Computed values

[Quantum ESPRESSO (PBE, equivalent core)] H3C–Si–CH2–Si–H dimers at +1.5% strain: Si 2p core-level shift of the left atom = 0.68 eV, Si(2p) core-electron binding energy shift at the right atom = 0.45 eV